Computed values

| crystal | symmetry | system | functional | energy relative to the unstrained structure [meV/atom] | direction-averaged in-plane stress σip (positive for tension) [GPa] |
|---|---|---|---|---|---|
| GeSi2 | C2/m, #12 | under biaxial strain of -1.5% in the (001) plane | GFN1-xTB (tight binding) | 5.537 | -2.667 |
| TiSiN2O | Cc, #9 | under biaxial strain of -1.2% in the (001) plane | DFT-LDA | 2.244 | -2.104 |